We ran r²SCAN+D4 on a (01-11) slab of Ti2V (P-3m1, trigonal) and found that its electron work function is 4.1 eV.
When a (101) slab of ScV2Pd4Sb4 (I-42m, tetragonal) is calculated with r²SCAN, the electron work function is 4.4 eV.
We ran r²SCAN+rVV10 on a (100) slab of In5SnBi3 (P-43m, cubic) and found that its electron work function is 4.3 eV.
When a (113) slab of TiNi9Si2 (P4/mmm, tetragonal) (without spin polarization) is calculated with r²SCAN, the electron work function is 5.0 eV.
When a (110) slab of LiBC (I41md, tetragonal) is calculated with r²SCAN, the electron work function is 2.6 eV.
We ran r²SCAN on a (221) slab of Co4H (Pm-3m, cubic) and found that its electron work function is 4.6 eV.
We ran r²SCAN+rVV10 on a (101) slab of Mo3Co4ZnGe4 (I-42m, tetragonal) (without spin polarization) and found that its electron work function is 4.6 eV.
When the (110) surface of MnFe (P4/nmm) is calculated with r²SCAN, the electron work function is 4.5 eV.
When a (110) slab of MnCoAl (P4mm, tetragonal) is calculated with r²SCAN, the electron work function is 4.7 eV.
When a (110) slab of Ti3P-type Ta3Si is calculated with r²SCAN, the electron work function is 3.8 eV.
We ran r²SCAN on a (130) slab of Nb2WCoB3 (Cmcm, orthorhombic) and found that its electron work function is 4.5 eV.
We ran r²SCAN on a (105) slab of C11b NbSi2 and found that its electron work function is 4.3 eV. Experiment gives NbSi2 (P6222) a work function of 4.2 eV.
When a (120) slab of Nb5As4 (I4/m, tetragonal) is calculated with GGA-PBEsol, the electron work function is 4.0 eV.
When a (20-21) slab of WOs3 (P63/mmc, hexagonal) is calculated with r²SCAN, the electron work function is 5.1 eV.
When a (11-24) slab of Li2NiMo3N6 (P6322, hexagonal) is calculated with r²SCAN, the electron work function is 5.0 eV.
When a (105) slab of ordered Sn0.8Ge0.2 (Imma, orthorhombic) is calculated with r²SCAN, the electron work function is 4.6 eV.
We ran GGA-PBEsol on a (110) slab of Ti2VGa (Cmcm, orthorhombic) and found that its electron work function is 4.1 eV.
When the (110) surface of TiCrMnC (P4/nmm) is calculated with GGA-PBEsol, the electron work function is 4.7 eV.
We ran r²SCAN on a (20-21) slab of Co3Si (P63/mmc, hexagonal) and found that its electron work function is 4.6 eV.
We ran r²SCAN+rVV10 on a (111) slab of KFeSe2 (C2/c, monoclinic) and found that its electron work function is 4.5 eV.
We ran r²SCAN on a (110) slab of Pd2PtCuHg2 (P4mm, tetragonal) and found that its electron work function is 4.7 eV.
When a (201) slab of NiPt (Pmma, orthorhombic) is calculated with r²SCAN, the electron work function is 5.0 eV.
When the (116) surface of Ni2Pd5Sb (I4/mmm) is calculated with r²SCAN, the electron work function is 4.6 eV.
When a (116) slab of Mn4NiIr2Ga (I-4m2, tetragonal) is calculated with r²SCAN, the electron work function is 4.5 eV.